Computed values

indium zirconium selenide In2ZrSe2 (P-3m1) by r²SCAN+rVV10 -> net magnetic moment 0.00 μB per atom
CaPtSiO5 (C2/c) by r²SCAN -> net magnetic moment 0.00 μB per atom
MnTi3O6 (R3) by r²SCAN -> net magnetic moment 0.30 μB per atom
pyrite-type PtSb2 by r²SCAN+rVV10 -> net magnetic moment 0.00 μB per atom
Ba35GdSnGe15O4 (Pm) by r²SCAN (remark: the magnetic order is undecided) -> net magnetic moment 0.14 μB per atom
niobium sulfide Nb2S (Fmm2) by r²SCAN+D4 -> net magnetic moment 0.00 μB per atom
cesium gadolinium fluoride CsGdF4 (Pmma) by r²SCAN (remark: the magnetic order is undecided) -> net magnetic moment 1.17 μB per atom
NH4In4I5 (P-4) by r²SCAN -> net magnetic moment 0.00 μB per atom
U2SbN2 (I4/mmm) by r²SCAN -> net magnetic moment 0.60 μB per atom
CaLa7Bi7TeO32 (P2) by r²SCAN -> net magnetic moment 0.00 μB per atom
MnIrAl2 intermetallic (I4/mmm) by r²SCAN -> net magnetic moment 0.00 μB per atom
scandium zirconium carbide Sc3Zr6C8 (P1) by LDA -> net magnetic moment 0.00 μB per atom
As2S3 (P21/c) by HSE06+D3 -> net magnetic moment 0.00 μB per atom
C4H4O4N4 (Pna21) by r²SCAN+rVV10 -> net magnetic moment 0.00 μB per atom
CoCdGe (P4/nmm) by r²SCAN -> net magnetic moment 0.22 μB per atom
Zr3Ti4Al13 intermetallic (P4/mmm) by r²SCAN (remark: the magnetic order is undecided) -> net magnetic moment 0.06 μB per atom
YOsIr (Amm2) by r²SCAN -> net magnetic moment 0.00 μB per atom
CsKNaPO4 (P213) by r²SCAN -> net magnetic moment 0.00 μB per atom
yttrium scandium selenide YScSe3 (R3c) by r²SCAN -> net magnetic moment 0.00 μB per atom
ScZrMnAl3 intermetallic (P63mc) by r²SCAN -> net magnetic moment 0.00 μB per atom
lithium silver iodide Li4AgI5 (I-4) by r²SCAN+rVV10 -> net magnetic moment 0.00 μB per atom
pyrochlore Tb2Ge2O7 by r²SCAN (remark: 4f moments left out) -> net magnetic moment 0.00 μB per atom
potassium tin oxide K2Sn2O3 (I213) by r²SCAN -> net magnetic moment 0.00 μB per atom
RbBa7Sc4Nb4O24 (P-4m2) by r²SCAN (remark: the magnetic order is undecided) -> net magnetic moment 0.02 μB per atom
Ca2Al2Ge2Te (R-3m) by r²SCAN -> net magnetic moment 0.00 μB per atom
Ti2GeSi2Te (P4mm) by r²SCAN -> net magnetic moment 0.00 μB per atom
Bi2Ni2Co6Sn11Te11 (P-1) by r²SCAN (remark: the magnetic order is undecided) -> net magnetic moment 0.00 μB per atom
magnesium tantalum carbide MgTa2C3 (C2/m) by r²SCAN -> net magnetic moment 0.00 μB per atom
praseodymium aluminum carbide PrAl3C3 (P-6m2) by r²SCAN (remark: 4f moments left out) -> net magnetic moment 0.00 μB per atom
silver chromium oxide Ag3Cr2O8 (P21/c) by r²SCAN -> net magnetic moment 0.00 μB per atom
Mg7Be16Sb2Te23 (P1) by HSEsol -> net magnetic moment 0.00 μB per atom
α-AlO(OH) by r²SCAN+rVV10 -> net magnetic moment 0.00 μB per atom